crystal	symmetry	system	method	remark	result	experimental value
In4PbI6	Pbam	-	GGA-PBEsol	-	ΔEf -0.65 eV atom⁻¹	-
ordered MoS1.5Se0.5	-	2D slab, -1.5% uniaxial strain along a shortest lattice vector	GGA-PBE	-	direction-averaged hole mass mh (harmonic mean) 0.613 m_0; strain energy 2.699 meV/atom; 2D uniaxial stress σ (positive in tension) -1.903 N/m	-
HfBa2O4	I4/mmm, #139	at 4 GPa	PET-OMAD-S (machine-learned potential)	-	elastic constant C44 42.87 GPa	-
Co2Ni2Cu	R3m	-	EAM (force field)	-	Voigt–Reuss–Hill shear modulus 71.83 GPa; Young's modulus (Voigt–Reuss–Hill average) 188.1 GPa; elastic constant C11 288.6 GPa; elastic constant C12 117.1 GPa; elastic constant C13 91.34 GPa; elastic constant C33 303.9 GPa	-
ordered Cd0.25Zn0.75O	Cm, #8	-	GGA-PBEsol	-	volume per atom 12.9 Å^3/atom	-
AlN	-	2D slab, +1.6% uniaxial strain along a shortest lattice vector	GGA-PBEsol	-	E_vac − E_VBM 5.41 eV	-
Ti2CaSrO6	Fm-3m, #225	-	GGA-PBEsol	-	ν (Hill average) 0.248; polycrystalline P-wave velocity 8.644 km/s; polycrystalline transverse sound velocity 5.006 km/s; Debye temperature derived from elastic moduli 730.1 K	-
Ga2PSb	R-3m	-	GGA-PBEsol	-	volume per atom 20.1 Å^3/atom	-
NaSb	P21/c	-	r²SCAN	-	calculated bandgap energy 0.70 eV	band gap 0.82 eV
ScYTi2O6	P3m1, #156	at 4.5 GPa	GGA-PBE	-	magnetic moment per atom 0.20 μB/atom	-
Ti2CN	R-3m, #166	+4.5% shear strain between [0001] and [11-20]	PET-OMat-S (machine-learned potential)	-	strain energy 11.42 meV/atom; shear component of the stress tensor 8.257 GPa	-
Mn2CuAl	Pmmm	+1.5% shear strain between [010] and [100]	PBE+rVV10L	-	magnetic moment per atom 1.35 μB/atom	-
TiZrZn2O6	C2/m, #12	-2% biaxial strain in the (001) plane	GGA-PBEsol	-	direction-averaged hole mass mh (harmonic mean) 0.874 m_0	-
VWO4	Cmmm, #65	-0.5% biaxial strain in the (010) plane	MACE-MPA-0 (machine-learned potential)	doubtful: it relaxed to a cell whose proportions differ from the given one's by over 8%	volume per atom 11.5 Å^3/atom	-
Hf2ZrSi3N8	P1	+2% biaxial strain in the (010) plane	GGA-PBEsol	-	volume per atom 11.8 Å^3/atom	-
Al3As2Sb	P3m1, #156	-	r²SCAN+rVV10	-	ΔEf -0.44 eV atom⁻¹	-
NbTaCN	P4/mmm, #123	+1.2% biaxial strain in the (001) plane	GGA-PBE	-	electronic density of states near the Fermi level (within about 0.2 eV) 0.415 states/eV per atom; average electron speed at the Fermi level 8.456 10⁵ m/s; strain energy 7.132 meV/atom; average in-plane normal stress (+ tensile, − compressive) 8.862 GPa	-
GeSe	-	sheet, +1% biaxial strain in its plane	GGA-PBE	-	nearest-neighbor distance averaged over all atoms 2.573 Å; vertical height h between the lowest and highest atoms 1.436 Å; minimum distance from Ge to its nearest neighbors 2.573 Å; longest Ge–neighbour distance in the first coordination sphere 2.573 Å	-
ordered Ge0.5Si0.5O2	P63, #173	+1.5% uniaxial strain along [0001]	GGA-PBEsol	-	volume per atom 16.6 Å^3/atom	-
PdTi2ZrSi4	Pm, #6	+1.5% uniaxial strain along [010]	GGA-PBEsol	-	calculated bandgap energy 0.00 eV	-
GaTe	F-43m, #216	-	PET-MAD-S 1.6 (machine-learned potential)	doubtful: it includes the strain energy of another functional's geometry	energy per atom referenced to the P-6m2 structure 376.5 meV/atom	-
AlB2N3	P-6m2, #187	at 2 GPa	PBE+D3(BJ)	-	lattice constant a 2.683 Å; mass density 2.548 g cm⁻³; nearest-neighbor distance averaged over all atoms 1.591 Å; minimum distance from N to its nearest neighbors 1.549 Å; longest N–neighbour distance in the first coordination sphere 1.675 Å	-
Mg2STe	P3m1	+2% biaxial strain in the (11-20) plane	GGA-PBE	-	volume per atom 29.6 Å^3/atom	-
NbBiPb2O6	I4/m, #87	-	GGA-PBEsol	-	calculated minimum direct energy gap 1.619 eV	-